DFT results

low-density a-InGaZnO4 model with ρ = 5.24 g·cm⁻³, O atom (bonded to 1 In and 2 Ga at 1.81 to 2.08 Å), undefected host, quenched structure no. 5 by HSE06 on r²SCAN geometries (remark: such values missed their lab check; a learned potential made the glass) -> C_Q(¹⁷O) 6.03 MHz
amorphous mixed oxide of indium, gallium and zinc in the atomic proportions 4:1:1, O atom (bonded to 3 In and 1 Ga at 2.02 to 2.30 Å), undefected host, quenched structure no. 4 by r²SCAN (remark: such values missed their lab check; a learned potential made the glass) -> C_Q(¹⁷O) -2.22 MHz, EFG asymmetry parameter η 0.58